FeRuN4 (P21212) (2 + 2 superlattice) was studied in mBEEF, where its average volume per atom equals 8.3 A^3/atom.